compound & case & theory & remark & energy of adsorption, negative when adsorption is favorable [eV] \\
\hline
MoCl$_{5}$ adsorbed on an amorphous SiO$_{2}$ surface carrying 4.1 F per nm² & coverage 0.69 × 10¹⁴ cm⁻², molecular state & HSE06-D3//r2SCAN+rVV10 & not checked against measurements; one small patch, and a learned potential made the glass; the surface is metastable, as it has a lower form & -0.89 \\